BaSrSnSe4 (Ama2) by r2SCAN+rVV10 → electron occupation of the 5p subshell per barium atom 6.0, centre of gravity of the occupied Ba 5p states with respect to the top of the valence band -11.94 eV, electron occupation of the 5s subshell per tin atom 1.2, centre of gravity of the occupied Sn 5s states with respect to the top of the valence band -7.49 eV, electron occupation of the 5p subshell per tin atom 2.1, electron occupation of the 4p subshell per selenium atom 5.0
LaPtGe (P-6m2) by r2SCAN meta-GGA → electron occupation of the 4s subshell per germanium atom 1.4, occupied Ge 4s band center relative to the Fermi level -8.67 eV, electron occupation of the 4p subshell per germanium atom 3.0, occupied Ge 4p band center relative to the Fermi level -2.65 eV
Sc2Ni2Ge (C2/c) by r2SCAN meta-GGA → electron occupation of the 3d subshell per scandium atom 1.9, occupied Sc 3d band center relative to the Fermi level -2.16 eV, electron occupation of the 3d subshell per nickel atom 8.9, occupied Ni 3d band center relative to the Fermi level -2.25 eV, electron occupation of the 4s subshell per germanium atom 1.4, occupied Ge 4s band center relative to the Fermi level -9.45 eV
MgHf2Zn3 (P4/mmm) by r2SCAN meta-GGA → electron occupation of the 5d subshell per hafnium atom 3.6, occupied Hf 5d band center relative to the Fermi level -1.81 eV, electron occupation of the 3d subshell per zinc atom 9.9, occupied Zn 3d band center relative to the Fermi level -7.37 eV
Cu (R-3m) by r2SCAN meta-GGA → electron occupation of the 3d subshell per copper atom 9.8, occupied Cu 3d band center relative to the Fermi level -3.01 eV
C6H6CdCl2N4 (P21/c) by r2SCAN+rVV10 → electron occupation of the 1s subshell per hydrogen atom 0.6, centre of gravity of the occupied H 1s states with respect to the top of the valence band -7.40 eV, electron occupation of the 3p subshell per chlorine atom 5.7, centre of gravity of the occupied Cl 3p states with respect to the top of the valence band -2.01 eV
K3Tl2O4 (C2/c) by r2SCAN meta-GGA → electron occupation of the 2p subshell per oxygen atom 5.0, occupied O 2p band center relative to the Fermi level -3.23 eV
K5NaCl6 (C2/m) by r2SCAN+rVV10 → electron occupation of the 3p subshell per potassium atom 6.0, centre of gravity of the occupied K 3p states with respect to the top of the valence band -10.81 eV, electron occupation of the 3p subshell per chlorine atom 5.8, centre of gravity of the occupied Cl 3p states with respect to the top of the valence band -0.50 eV